Computed values

Formula; Space group; Functional; Calculated energy band gap [eV]
ScMnC2; Amm2; r²SCAN; 0.0
dicalcium silicate; P-3m1; DD-r2SCANH; 7.7
Rb7Mn2I11; R3; r2SCAN+U+rVV10; 3.5
ordered Cd0.5Zn0.5S; Pmn21; HSE; 2.5
GaSi2Sb; P63mc; r2SCAN+rVV10; 0.1
Y4TiF16; P-1; HSE; 6.1
SrScCoRuAg; I4/mmm; r²SCAN; 0.0
Mn4SiTe2; I4/mmm; HSE; 1.0